| crystal | symmetry | case | method | formation energy [eV] |
|---|---|---|---|---|
| Al₃NP₂ | No. 156 | neutral N vacancy (V_{N}) (4-fold site), vs. pure elements, 36 atoms/cell | rSCAN | 3.60 |
| ScCu₄P₂ | No. 136 | neutral P vacancy (V_{P}), vs. pure elements, 28 atoms/cell | DFT (PBEsol) | 2.33 |